According to LAK, TiW3 [Cmcm] has a computed Eg of 0.00 eV.